First-principles data

V2AlN [P63/mmc], (11-20) surface, 4.3 Å film; r²SCAN; surface energy 2.4 J/m2
HfAu₂Zn(110) surface [Fm-3m, cubic], film thickness 6.9 Å; GGA-PBEsol; surface energy 1.5 J/m2
Ag₂SiSe₃(100) surface [Cmc2₁, orthorhombic], film thickness 6.0 Å; LDA; calculated band gap 1.3 eV
YAgS₂(001) surface [C2/m, monoclinic], film thickness 12.2 Å; PET-OMAD-S+D3(BJ) (machine-learned potential); surface energy 1.5 J/m2
cubic Mg₂Ge, Bi-on-Mg substitution, sublattice concentration 1/32; r²SCAN (remark: doubtful); substitution energy 2.2 eV
MnS₂ [P-3m1, trigonal]; rVV10; density of states within about 0.2 eV of the Fermi level 0.359 states/eV per atom; mean Fermi velocity 2.204 10⁵ m/s; spin polarisation near the Fermi level -43.30 %; largest spin moment on one atom 2.850 μB; magnetocrystalline anisotropy (positive for an easy axis) -0.034 meV/atom; magnetocrystalline anisotropy per volume (positive for an easy axis) -0.306 MJ/m³; vs measured: MnS2 (pyrite, Pa-3): ordered moment 5 μB (for Mn)
Ag₄Al₃GaS₈ [C2, monoclinic]; HSE; formation energy -0.8 eV/atom
Sc2Ir6B [Fm-3m], (111) surface, 13.8 Å film; r²SCAN; surface energy 2.6 J/m2
Ca₂BiAs(110) surface [P4/mmm, tetragonal], film thickness 7.5 Å; r²SCAN; mean distance to the nearest neighbour 3.148 Å; distance between the film's outermost nuclei 5.544 Å; shortest distance between two atoms 3.038 Å
cubic PdSe₂, Ta-on-Pd substitution, sublattice concentration 1/8; GGA-PBEsol (remark: doubtful); substitution energy -0.4 eV
Ge [P43212], Rh substituting for Ge (site 2 of 2), 1 in 24; PET-OMat-S (machine-learned potential); substitution energy 0.6 eV
MnPd₄Al₅(110) surface [P4/mmm, tetragonal], film thickness 8.5 Å; r²SCAN; work function 4.8 eV
PtSe₂ [R-3m, rhombohedral], 2D sheet, 5-layer; rVV10; cleavage energy 0.5 J/m2
Mg2ZrTiO6 [P4mm], In substituting for Ti, 1 in 4; r²SCAN (remark: doubtful: the moment doesn't fit the electron count, so bands are partly filled on this k-mesh); net spin moment of the cell 0.778 μB; largest spin moment on one atom 0.582 μB
ordered AlP₀.₅As₀.₅(100) surface [Pca2₁, orthorhombic], film thickness 10.2 Å; PET-OMat-S (machine-learned potential); surface energy 0.6 J/m2
LaRhSi [P213], (001) surface, 9.5 Å film; HSE12s+SOC (remark: doubtful: it includes the strain energy of another functional's geometry); surface energy 1.5 J/m2
ordered Mg₀.₂₅Hg₀.₇₅Te [I-42m, tetragonal], P-on-Te substitution, sublattice concentration 1/16; r²SCAN; lattice constant a 6.471 Å; lattice constant c 13.09 Å; mean distance from the doped site to its 4 nearest neighbours 2.484 Å; change in volume per atom -2.273 %
orthorhombic Cu₂GeSe₃ [Imm2, orthorhombic]; HSE12 (remark: doubtful: the average over energy may be far from the value at the Fermi level itself, and can even change the other way); density of states within about 0.4 eV of the Fermi level 0.020 states/eV per atom
Hg2Mo2O7 [P2/c]; r²SCANh; calculated widest gap near the Fermi level 3.257 eV; calculated gap between filled and empty levels 3.257 eV
Ti₃MoRh₂ [P4/mmm, tetragonal]; GGA-PBEsol; elastic constant C33 340.3 GPa; elastic constant C44 53.74 GPa; Poisson's ratio (Hill average) 0.365; longitudinal speed of sound in a polycrystal 5.788 km/s; transverse speed of sound in a polycrystal 2.672 km/s; elastic Debye temperature 365.7 K
Mg2PtPd3 [Cmmm]; PET-OMAD-S (machine-learned potential); volume 15 Å³/atom
La6Ge2AsTe3 [P-1]; LDA; density of states within about 0.4 eV of the Fermi level 0.282 states/eV per atom
ordered Rb₀.₅K₀.₅N₂(010) surface [C2/m, monoclinic], film thickness 4.4 Å; GGA-PBEsol; density of states within about 0.2 eV of the Fermi level 0.799 states/eV per atom
chalcopyrite CuGaS₂ [I-42d, tetragonal], Pt-on-Ga substitution, sublattice concentration 1/8; mBEEF (remark: doubtful: it includes the strain energy of another functional's geometry); substitution energy 2.8 eV